Simulation summary

Task: estimate the r2SCAN+D4+SOC result for InZn$_{2}$AgO$_{4}$ [I-42m, #121] ([110] axis strained uniaxially by -2%).
Answer: strain energy E$_{s}$ 1.262 meV per atom and uniaxial stress σ (positive in tension) -1.486 GPa